Simulation summary

crystal & system & theory & remark & net Rh growth per cycle (200 °C) [atoms/nm²] \\
\hline
thermal ALD Rh on Rh(111), pulse sequence [RhCl(CO)$_{2}$]2 → O$_{2}$ → NH$_{3}$ & doses: 10 Pa for 2 s then 100 Pa for 10 s then 100 Pa for 10 s, with 5 s purges & a mean-field microkinetic model on r2SCAN+rVV10//rev-vdW-DF2 (worse than guessing on published processes) & this model missed its lab check; the model has no sink for the precursor's carbon, so any that stays limits growth; the slab's lower magnetic state isn't used; no growth of Rh, with solid Rh2O3 favoured; that may be false, as this functional puts deposition too far uphill & 0.012 \\